calcium yttrium nitride (Ca4YN3) (R-3m, No. 166) by r²SCAN => spectral width of the transparent region above the lowest plasmon frequency 0.69 eV, width of the energy window where the principal components of Re ε differ in sign 0.91 eV, chroma C* 5, lightness index L* 54, redness (a*) -4, b* value -3
lanthanum silicide (La4Si3) (I-43d, No. 220) by r²SCAN => net spin moment 0.00 Bohr magnetons per atom
Tl2Si2O5 (Pbcn, No. 60), start: r²SCAN, carriers: holes by G0W0@r²SCAN, with spin-orbit coupling where it matters, at 300 K => hole DOS effective mass (G0W0) 1.18 mₑ
27R-SiC by r²SCAN => hydrostatic piezoelectric coefficient dh 0.1 pC/N, minimum principal converse piezoelectric coefficient d with the field along the polar axis -0.1 pC/N, largest shear component of the piezoelectric tensor dij 0.2 pC/N, maximum thickness-shear mode (TSM) coupling k² 0.0 %
scandium zirconium carbide (ScZrC2) (R-3m, No. 166) by r²SCAN => incompressibility 191 GPa
Ni-Cu-Be compound Ni3CuBe4 (Im-3m, No. 229) by r²SCAN => net spin moment 0.00 Bohr magnetons per atom
rubidium indium arsenide (RbInAs4) (C2, No. 5), temperature: 600, bands: hse06, carriers: electrons, doping: 19 by strained cells' levels (r²SCAN, without spin-orbit coupling) => conduction-band deformation potential 2.0 eV
Li3ScAt6 (C2/m), wavelength: 193 by HSE06 with independent particles, at long wavelengths => n(0) (HSE06, IPA) 2.26, zero-frequency IPA birefringence from the HSE06 band structure 0.031
Zn4TiMo6N12 (P312) by r²SCANh => average volume per atom 10.0 Å^3/atom
lanthanum magnesium nitride (La3Mg2N4) (R-3m, No. 166) by r²SCAN => formation energy from the elements -1.25 eV atom⁻¹
Ge31Si (P3m1, No. 156) by HSE06 => calculated Eg^dir 0.71 eV
rock-salt LaP (Fm-3m, No. 225) by r²SCAN => density 5.04 g/cm3, formation energy ΔEcp relative to the most competing phases -235 meV per atom, cohesive energy 5.48 eV atom⁻¹ [experiment: density 5.22 g/cm³, cohesive energy 1050 kJ/mol (heats of formation)]